Computed values

compound & symmetry & method & result \\
\hline
HfTi2P & Cmcm & the Boltzmann equation for a metal (on r2SCAN's electron-phonon coupling, with PBEsol's spin-orbit correction) & electron λ$_{mfp}$(300 K) 4.7 nm; intrinsic (phonon-limited) resistivity ρ at 300 K 42.91 micro-ohm cm; r2SCAN resistivity of a square wire of width 8 nm at 300 K, including any spin-orbit correction 39.4 micro-ohm cm; electron transport relaxation time τ$_{tr}$ at 300 K (Drude model, r2SCAN, incl. any SOC correction) 14.9 fs; resistivity anisotropy ρ$_{max}$/ρ$_{min}$ (r2SCAN, with any spin-orbit correction) 2.49; ρ$_{ph}$(300 K) along the best-conducting direction (r2SCAN, SOC-corrected where applicable) 26.33 micro-ohm cm \\
Sc$_5$GeS$_5$ & No. 12 & phonons alone in PBEsol, at 300 K & electron λ$_{mfp}$(300 K) 12.9 nm \\
Nb$_2$Zn$_3$Al & No. 166 & phonons alone in r2SCAN, at 300 K & electron λ$_{mfp}$(300 K) 5.8 nm; intrinsic (phonon-limited) resistivity ρ at 300 K 32.45 micro-ohm cm \\
La$_3$V$_2$N$_6$ & No. 139 & phonons alone in PBEsol, at 300 K & electron λ$_{mfp}$(300 K) 4.5 nm \\